Fr2AgSbCl6 in Fm-3m, cubic, neutral O interstitial, 30 atoms per supercell by HSE06 hybrid DFT => calculated widest gap near the Fermi level 1.743 eV, calculated gap between filled and empty levels 1.743 eV, net spin moment of the cell 2 μB, largest spin moment on one atom 1.718 μB
wurtzite boron monophosphide, Zn-for-B substitution, substituted fraction x = 1/36 by HSE06 hybrid DFT => calculated widest gap near the Fermi level 1.316 eV, calculated gap between filled and empty levels 0.000 eV [measured: undoped BP (zinc blende, F-43m): band gap 2.0 eV]
Ga4Al3P7 in Imm2, orthorhombic, neutral P-on-Al antisite defect (site 1 of 2), 28 atoms per supercell by HSE06 hybrid DFT => calculated widest gap near the Fermi level 0.973 eV, calculated gap between filled and empty levels 0.289 eV
silicon(IV) oxide (SiO2) in P1, triclinic, Se-for-O substitution (site 8 of 8), substituted fraction x = 1/40 by evGW0@r2SCAN => calculated widest gap near the Fermi level 7.942 eV, calculated gap between filled and empty levels 7.942 eV [measured: undoped SiO2 (quartz, P3121): band gap 9.0 eV (approximate)]
RbBr2Cl in P-1, triclinic, I-for-Br substitution (4-fold site), substituted fraction x = 1/12 by HSE06 hybrid DFT => calculated widest gap near the Fermi level 3.179 eV, calculated gap between filled and empty levels 3.179 eV
AgNCO in R-3, rhombohedral by r2SCAN meta-GGA => calculated widest gap near the Fermi level 3.316 eV, calculated gap between filled and empty levels 3.316 eV
cadmium indium oxide (CdIn2O4) in I41/amd, tetragonal, Pt-for-Cd substitution, substituted fraction x = 1/4 by DFT (PBEsol) => calculated widest gap near the Fermi level 0.374 eV, calculated gap between filled and empty levels 0.000 eV
La2W3O12 in C2/c by r2SCAN+rVV10 => calculated widest gap near the Fermi level 4.284 eV, calculated gap between filled and empty levels 4.284 eV
Ba2LaTaO6 in R-3, rhombohedral, Y-for-Ba substitution, 25% Y doping by r2SCAN meta-GGA => calculated widest gap near the Fermi level 3.945 eV, calculated gap between filled and empty levels 0.000 eV
CsAgZrF6 in P312 by HSE06 hybrid DFT => calculated widest gap near the Fermi level 5.440 eV, calculated gap between filled and empty levels 5.440 eV
HgZnS2 in R3m, rhombohedral, neutral Hg-on-Zn antisite defect, 28 atoms per supercell by evGW0@r2SCAN => calculated widest gap near the Fermi level 0.907 eV, calculated gap between filled and empty levels 0.907 eV
Na2BSO4F3 in P-1, triclinic by HISS => calculated widest gap near the Fermi level 9.028 eV, calculated gap between filled and empty levels 9.028 eV